ωB97M-V/SMD//B3LYP-D4 run on reaction H2O + SiH(SiH3)2(OSiH3) → SiH(OH)(SiH3)(OSiH3) + SiH4 in aqueous solution, undissociated molecules at 1 mol/L in pure water, no explicit solvent (remark: checked against only a few measurements) finished: Gibbs energy of reaction at 25 °C = -109.8 kJ/mol, electronic energy of reaction = -95.8 kJ/mol